First-principles data

crystal & space group & system & functional & remark & result \\
\hline
BN & F-43m, No. 216 & point defect Co_B, charge +1, spin 1/2, about Cs symmetry, nucleus: N with 3 B at 1.56 to 1.57 Å and 1 Co at 1.75 Å, 1.75 Å from the atom with the most spin, mean of 2 alike & PBEsol on HSE06 geometries & - & isotropic hyperfine parameter A_iso of ¹⁴N -1.25 MHz; dipolar hyperfine coupling T of ¹⁴N (A∥ = A_iso + 2T) -1.22 MHz; CQ(¹⁴N) 1.76 MHz; integrated spin magnetization in the atom's Voronoi volume 0.002 electrons \\
wurtzite GaN & P63mc, No. 186 & Li_Ga–Al_Ga pair, charge 0, spin 1, about C1 symmetry, nucleus: N with 3 Ga at 1.95 Å and 1 Li at 2.32 Å, with the most spin, mean of 2 alike & r2SCAN on HSE06 geometries & in a test radical the isotropic part was over 25% off the all-electron value & isotropic hyperfine parameter A_iso of ¹⁴N 22.4 MHz; dipolar hyperfine coupling T of ¹⁴N (A∥ = A_iso + 2T) 15.5 MHz \\
wurtzite AlN & - & Li_Al–Li_Al pair, charge -1, spin 1/2, about C1 symmetry, nucleus: N with 4 Al at 1.88 to 1.90 Å, 3.48 Å from the atom with the most spin & r2SCAN on HSE06 geometries & the ground state is unsure; in a test radical the isotropic part was over 25% off the all-electron value & isotropic hyperfine parameter A_iso of ¹⁴N 5.63 MHz; dipolar hyperfine coupling T of ¹⁴N (A∥ = A_iso + 2T) 1.46 MHz \\
β-Si3N4 & - & point defect Ag_Si, charge -2, spin 1/2, about Cs symmetry, nucleus: N with 3 Si at 1.72 to 1.75 Å, 4.58 Å from the atom with the most spin & HSE & - & isotropic hyperfine parameter A_iso of ¹⁴N 5.73 MHz; dipolar hyperfine coupling T of ¹⁴N (A∥ = A_iso + 2T) 1.58 MHz; CQ(¹⁴N) -2.24 MHz; η_EFG 0.18; integrated spin magnetization in the atom's Voronoi volume 0.028 electrons; PAW-sphere s spin population of the atom 0.002 electrons \\